When the Cu interstitial (Cuᵢ) in Ba₄Ga₂O₇ [P2₁/c, No. 14] is calculated with the study of a defect (r2SCAN, against HSE06's band edges), the defect formation energy (DFE) with E_F at the center of the band gap, under defect-favoring growth conditions is 1.28 eV and the formation energy of interstitial Cu at mid-gap, referenced to elemental Cu is 1.28 eV.
We ran r2SCAN+rVV10 on Si10C10F [P-3m1] and found that its density is 3.18 g/cc, its signed distance to the hull of all other phases (positive above) is 30 meV per atom and its E_coh per atom is 6.48 eV atom⁻¹.
We ran r²SCAN on the (001) surface of Ba2Y2Ni4Ir3 [C2/m] (no spin) and found that its E_surf is 0.07 J m⁻².
We ran r2SCAN+rVV10 on AgS₂Ta [P6₃mc, No. 186] and found that its magnetic moment is 0.00 μ_B/atom.
We ran r²SCAN on wurtzite AgI and found that its shear modulus is 5 GPa and its elastic modulus (E) is 14 GPa. Experimentally, AgI (P63mc) has a shear modulus of 4.4 GPa (β) and a Young's modulus of 12 GPa (β).
We ran HSE on La3AsTe3 [Pnma] and found that its calculated minimum vertical gap between the valence and conduction bands is 0.58 eV.
When Ba2SrAs2S6 [Cc] is calculated with r²SCAN, the electron DOS mass is 6.01 m0, the hole DOS mass is 6.34 m0, the minimum CB to CB+1 separation ΔE_min around the CBM is 0.00 eV, the minimum directional electron effective mass is 2.02 m0, the electron effective mass in the heaviest direction is 2.92 m0 and the abs(E_c↑ − E_c↓) is 0.00 eV.
When the (011) surface of Ba3GaN3 [C2/m] is calculated with r²SCAN, the E_surf is 0.52 J m⁻².